DFT results

Q: What does GGA-PBEsol give for RuPt2AgCu4 (R-3m) (+1.5% biaxial strain in the (11-20) plane, other dimensions held)?
A: The density of states within about 0.2 eV of the Fermi level is 0.732 states/eV per atom, the spin polarisation near the Fermi level is -27.19 %, the largest spin moment on one atom is 1.365 μB and the mean in-plane stress, positive in tension is 6.200 GPa.

Q: What does r²SCAN give for Ca₂YO₃ (P3̄m1, trigonal)?
A: The density of states within about 0.2 eV of the Fermi level is 0.172 states/eV per atom, the shear modulus (Hill average) is 88.50 GPa, the Young's modulus (Hill average) is 216.7 GPa, the elastic constant C11 is 245.1 GPa, the elastic constant C12 is 68.48 GPa and the elastic constant C13 is 78.47 GPa.

Task: estimate the DFT-LDA result for Sr₂Cr₂O₅ (Pmmm, orthorhombic) (at the lattice parameters of Sr₂Ti₂O₅).
Answer: density of states within about 0.2 eV of the Fermi level 0.683 states/eV per atom, spin polarisation near the Fermi level 85.30 % and largest spin moment on one atom 2.522 μB

Q: What does PBEsol+SOC give for UCoGe (P6₃/mmc, hexagonal)?
A: The density of states within about 0.2 eV of the Fermi level is 1.604 states/eV per atom, the largest spin moment on one atom is 1.065 μB and the largest orbital moment on one atom, in size is 0.704 μB.

Task: estimate the GGA-PBEsol result for Ca5Pt4 (C2/m) (+1.5% biaxial strain in the (001) plane) (remark: doubtful: the k-mesh, or the interpolation on it, may be too coarse).
Answer: density of states within about 0.2 eV of the Fermi level 0.304 states/eV per atom

Q: What does HSE give for Co₄Pt₅Cu (P4/mmm, tetragonal) ((001) plane strained biaxially by +3%)?
A: The density of states within about 0.2 eV of the Fermi level is 0.369 states/eV per atom, the spin polarisation near the Fermi level is -39.39 % and the largest spin moment on one atom is 2.402 μB.

Task: estimate the r²SCAN result for a sheet of HfZrTaS₆.
Answer: density of states within about 0.2 eV of the Fermi level 0.333 states/eV per atom

Q: What does GGA-PBEsol give for TaMn₂Ga (Fm3̄m, cubic)?
A: The density of states within about 0.2 eV of the Fermi level is 0.782 states/eV per atom, the mean Fermi velocity is 2.190 10⁵ m/s, the spin polarisation near the Fermi level is -91.56 %, the shear modulus (Hill average) is 105.1 GPa, the Young's modulus (Hill average) is 272.9 GPa and the elastic constant C11 is 318.6 GPa.

Task: estimate the HSE result for AlB4NP4 (R3m).
Answer: density of states within about 0.2 eV of the Fermi level 0.118 states/eV per atom

Task: estimate the HSE result for La₂Au₆Al (P3̄m1, trigonal) (-0.8% [0001] uniaxial strain).
Answer: density of states within about 0.2 eV of the Fermi level 0.358 states/eV per atom, energy relative to the unstrained cell 0.311 meV/atom and uniaxial stress, positive in tension -0.544 GPa

Task: estimate the vdW-DF3-opt1 result for NiAs-type ScTe (P63/mmc).
Answer: density of states within about 0.2 eV of the Fermi level 0.822 states/eV per atom

Task: estimate the r²SCAN result for HfCu₅Au₄ (C2/m, monoclinic).
Answer: density of states within about 0.2 eV of the Fermi level 0.313 states/eV per atom

Task: estimate the mBEEF result for YPt₂B₂C (I4/mmm, tetragonal) (+2% [001] uniaxial strain).
Answer: density of states within about 0.2 eV of the Fermi level 0.343 states/eV per atom

Q: What does rev-vdW-DF2 give for 1T-PtSe₂ (P3̄m1, trigonal) (+1% [112̄0] uniaxial strain)?
A: The density of states within about 0.2 eV of the Fermi level is 0.282 states/eV per atom, the mean Fermi velocity is 4.278 10⁵ m/s, the energy relative to the unstrained cell is 0.762 meV/atom and the uniaxial stress, positive in tension is 1.224 GPa.

Task: estimate the AM05 result for MoTa₂Nb₄ (C2/m, monoclinic).
Answer: density of states within about 0.2 eV of the Fermi level 1.152 states/eV per atom

Task: estimate the r²SCAN result for CrW₃C₂N₂ (P6̄m2, hexagonal).
Answer: density of states within about 0.2 eV of the Fermi level 0.374 states/eV per atom